DFT results

The Ni_Si defect in diamond cubic Si was studied in HSE, where its dNN(Ni–Si) at q = 0 equals 2.22 Å, its Ni off-site displacement, q = 0 equals 0.24 Å, its dNN(Ni–Si) at q = -1 equals 2.22 Å and its Ni off-site displacement, q = -1 equals 0.19 Å. Within DD-RSH-CAM, the Ni_C defect in 4H-SiC (2a site, CN = 4 (Si), d_avg = 1.89 Å) is found to have a dNN(Ni–Si) at q = -1 of 2.05 Å, a Ni off-site displacement, q = -1 of 0.29 Å, a dNN(Ni–Si) at q = -2 of 2.02 Å and a Ni off-site displacement, q = -2 of 0.34 Å. Within r²SCAN, the Ni_Ge defect in zinc-blende GeSi is found to have a dNN(Ni–Si) at q = 0 of 2.19 Å, a Ni off-site displacement, q = 0 of 0.19 Å, a dNN(Ni–Si) at q = -1 of 2.19 Å, a Ni off-site displacement, q = -1 of 0.15 Å, a dNN(Ni–Si) at q = -2 of 2.17 Å and a Ni off-site displacement, q = -2 of 0.08 Å. Interstitial Ni in GeSi3 (P-4m2) (an ordered alloy) was studied in HSE, where its dNN(Ni–Si) at q = 0 equals 2.27 Å.